According to r2SCAN+rVV10, PrBr3(10-10) (P63/m) on an Ag2ZnSiS4(010) (Pc) substrate has a work of separation of 0.249 J/m^2, a minimum atom–atom distance between film and substrate of 3.13 Å and an interface dipole barrier of -0.0337 eV.